At the r²SCAN level, an indium atom occupying a germanium lattice site (In_Ge) in Ti5GeSb2 (C2/c) (1 out of 4) shows a lattice constant a of 11.67 Å, a lattice constant b of 10.44 Å, a lattice constant c of 5.233 Å, a mean distance from the doped site to its 10 nearest neighbours of 2.774 Å and a change in volume per atom of 1.565 %.
At the r²SCAN level, an arsenic atom occupying a selenium lattice site (As_Se) (next to 1 Y) in Ba2YInSe5 (P21) (1 out of 20) shows a lattice constant a of 4.268 Å, a lattice constant b of 13.58 Å, a lattice constant c of 9.652 Å and a change in volume per atom of -0.338 %.
At the r²SCAN level, an arsenic atom occupying a sulfur lattice site (As_S) (site 1 of 2) in Cu2Ga2S3Te (C2) (1 out of 12) shows a lattice constant a of 12.27 Å, a lattice constant b of 5.465 Å, a lattice constant c of 5.512 Å, a mean distance from the doped site to its 4 nearest neighbours of 2.369 Å and a change in volume per atom of 0.816 %.
According to PBEsol, a (100) film of CaSn4Se6 (about 9 Å thick (on the ordered crystal's own axes)) has a lattice constant a of 5.775 Å, a lattice constant b of 17.55 Å, a mean distance to the nearest neighbour of 2.773 Å and a height between the outermost atoms of 6.750 Å.
According to r²SCAN, In7GaP4As4 (Pmm2) has a lattice constant a of 8.403 Å, a lattice constant b of 8.417 Å and a lattice constant c of 5.951 Å.
At the r²SCAN level, Sr2MnZnO2S2 (Cm) shows a lattice constant a of 6.815 Å, a lattice constant b of 3.940 Å and a lattice constant c of 11.61 Å.
At the HSE06 level, a silicon atom occupying a carbon lattice site (Si_C) in Rb2CN2 (rubidium carbodiimide) (C2/m) (1 out of 7) shows a lattice constant a of 6.110 Å, a lattice constant b of 6.051 Å, a lattice constant c of 6.236 Å, a mean distance from the doped site to its 2 nearest neighbours of 1.592 Å and a change in volume per atom of 2.922 %.
At the r²SCAN level, Nb3W4 (R-3m) shows a lattice constant a of 4.546 Å and a lattice constant c of 19.53 Å.
At the r²SCAN level, a niobium atom occupying a tantalum lattice site (Nb_Ta) in TiTaIr2 (P4/mmm) (1 out of 8) shows a lattice constant a of 2.920 Å, a lattice constant c of 7.191 Å, a mean distance from the doped site to its 12 nearest neighbours of 2.877 Å and a change in volume per atom of 0.029 %.
At the r²SCAN level, NbCr2Pd9 (P4/mmm) shows a lattice constant a of 3.912 Å and a lattice constant c of 11.73 Å.
According to HSE06, a hydrogen atom occupying an oxygen lattice site (H_O) (next to 4 La) in La2Zr2O7 (lanthanum zirconate) (Fd-3m) (1 out of 28) has a lattice constant a of 10.75 Å, a mean distance from the doped site to its 4 nearest neighbours of 2.361 Å and a change in volume per atom of -0.947 %.
At the HSE06 level, Mn substituting for Ti in LiNbO3-type MgTiO3 (R3c) (1 in 8) shows a lattice constant a of 5.047 Å, a lattice constant c of 13.63 Å, a mean distance from the doped site to its 3 nearest neighbours of 1.844 Å and a change in volume per atom of -1.021 %.
According to r²SCAN, a gold atom occupying a platinum lattice site (Au_Pt) (site 1 of 3) in Yb3Pt4 (R-3) (1 out of 16) (remark: doubtful) has a lattice constant a of 13.12 Å, a lattice constant c of 5.638 Å, a mean distance from the doped site to its 8 nearest neighbours of 2.881 Å and a change in volume per atom of 0.678 %.
At the r²SCAN level, VW3N4 (Imm2) shows a lattice constant a of 2.840 Å, a lattice constant b of 11.25 Å, a lattice constant c of 4.907 Å, a density of 13.95 g/cm³, a mean distance to the nearest neighbour of 2.140 Å and a shortest distance between two atoms of 2.129 Å.
At the r²SCAN level, an oxygen atom occupying a selenium lattice site (O_Se) in stannite CZTSe (1 out of 16) shows a lattice constant a of 5.638 Å, a lattice constant c of 11.23 Å, a mean distance from the doped site to its 4 nearest neighbours of 2.088 Å and a change in volume per atom of -3.515 %.
According to r²SCAN, WMo2Ru3 (P-6m2) has a lattice constant a of 2.757 Å, a lattice constant c of 13.30 Å, a density of 12.88 g/cm³, a mean distance to the nearest neighbour of 2.724 Å and a shortest distance between two atoms of 2.720 Å.